Calculated properties

HSE06 run on barium pyroarsenate (Ba2As2O7) (P-1, no. 2) finished: calculated band gap = 5.59 eV